DFT results

KOsOBr4 (space group C2/m), sheet, 1 layer; vdW-DF-cx (remark: doubtful); net magnetization: 0.0 μ_B/atom
monoclinic Sn₂Te₅ (space group No. 12); PET-MAD-S 1.6 (machine-learned potential); enthalpy of formation: -0.1 eV atom⁻¹
rhombohedral CsIF₆ (space group No. 148), Cl_F, 1 in 18; B3PW91; calculated largest energy gap near the Fermi level: 5.140 eV; calculated highest occupied to lowest unoccupied eigenvalue gap: 5.140 eV
tetragonal Zn₃Al (110) (space group No. 123), 9.8 Å film; DFT (LDA); average DOS within approximately ±0.2 eV of the Fermi level: 0.431 states/eV per atom
tetragonal ordered Rb₂S₀.₅Se₀.₅ (space group No. 123), S_Se⁰, 48-atom cell, from the pure elements; DFT-HSE06; formation energy: 0.2 eV
tetragonal TaMo₂ (space group No. 139), Pb_Mo, 1 in 18; DFT-PBEsol; average DOS within approximately ±0.4 eV of the Fermi level: 0.590 states/eV per atom
Sr2RuAlO6 (space group Fm-3m), La substituting for Sr, 1 in 8; SCAN+rVV10 (remark: not the ground state); total magnetic moment per cell: 11 μ_B; maximum local spin moment: 1.778 μ_B
orthorhombic Rb₂PdP₂ (100) (space group No. 63), 9.7 Å film; DFT-PBEsol; work function: 2.4 eV
triclinic Ba₂Cu₂SSe₂ (space group No. 2); DFT-r2SCAN (remark: doubtful); directional harmonic mean hole mass ⟨1/m_h*⟩⁻¹: 0.691 m₀
trigonal ZrSnPt₃Se₁₀ (space group No. 156), Bi_Se (site 7 of 10), 1 in 30; r²SCAN+D3(BJ); average DOS within approximately ±0.4 eV of the Fermi level: 0.182 states/eV per atom
HfCuGe2 (space group P4/nmm), (101) surface, 3.5 Å film; DFT-PBEsol; work function: 4.3 eV
orthorhombic YRuRh₂C (space group No. 65), Ir_Rh, 1 in 12; DFT-r2SCAN; average DOS within approximately ±0.4 eV of the Fermi level: 0.504 states/eV per atom